Computed values

Al-doped rutile TiO2 with 2 Al replacing Ti and 1 O vacancy per 16 formula units, min-energy config. found, (101) film, 50% of full strain to RuO2 lattice, SG P1, ideal rutile axes | LDA (remark: not checked against measurements; the rutile cell can't hold a distortion that may lower it; for one orientation of the dopants) | unit-cell edge length a 4.550 Å | b 4.483 Å | c-axis lattice constant 2.918 Å | cell volume divided by the number of formula units 29.76 Å^3 | largest deviation of α, β or γ from 90° 1.0 deg